First-principles data

Within PET-OMat-S (machine-learned potential), ordered Mg₀.₂₅Hg₀.₅Zn₀.₂₅Te (P4̄m2) (in the CdHg₂ZnTe₄ lattice) (remark: without LO-TO splitting) is found to have a highest-frequency Γ mode without LO–TO splitting of 254 cm^-1.
MoNZr (P4/nmm) was studied in HSE06 hybrid DFT, where its cell volume per atom equals 13.3 Å^3/atom.
PRbS₂ (Cc) was studied in HSE06 hybrid DFT, where its formation energy per atom equals -0.71 eV/atom.
Within MACE-MPA-0 (machine-learned potential), Al₃CuTi₂ (R3̄m) (+2.25% biaxial strain parallel to (112̄0)) is found to have a cell volume per atom of 15.8 Å^3/atom.
Co2SbAsTe2 (P21) was studied in HSE06 hybrid DFT, where its formation energy per atom equals -0.20 eV/atom.
As₂Ba₄BrH (R3̄m) (under biaxial strain of +3% in the (0001) plane, other dimensions fixed) was studied in r2SCAN meta-GGA (remark: without LO-TO splitting), where its highest-frequency Γ mode without LO–TO splitting equals 558 cm^-1.
ordered CdS₀.₄Se₀.₆ (R3m) (under biaxial strain of +1% in the (0001) plane, other dimensions fixed) was studied in Stillinger-Weber (force field), where its frequency of the lowest Γ-point optical mode (negative values denote imaginary frequencies) equals 44.24 cm^-1.
Within evGW0@r²SCAN, MgAl2Se4 (I-4) is found to have a calculated direct band gap of 4.448 eV.